DFT results

CCSD(T) with measured sublimation enthalpies run on the reaction MoH2Cp2(g) + 4 CH3OH(g) → Mo(s) + 5 C2H4(g) + 4 HCHO(g) finished: reaction enthalpy at 298 K = 3.64 eV
ωB97M(2) with measured sublimation enthalpies run on reaction Ru(PF3)5(g) + 5 (CH3)3CNH2(g) → Ru(s) + 5 CH3CCH(g) + 5 HCN(g) + 5 PH3(g) + 15 HF(g) (remark: the same calculation in ωB97M-V missed its lab check) finished: reaction enthalpy at 298 K = 33.48 eV
ωB97M(2) with measured sublimation enthalpies run on the reaction Rh(EtCp)(CO)2(g) + 16 H2O(g) → Rh(s) + 9 CO2(g) + 41/2 H2(g) (remark: the same calculation in ωB97M-V missed its lab check) finished: reaction enthalpy at 298 K = 5.81 eV